Calculated properties

Within HSE12s, Ti2Ag (I4/mmm) (-0.5% uniaxial strain along [001]) (remark: without LO-TO splitting) is found to have a highest zone-center phonon of 315 cm-1.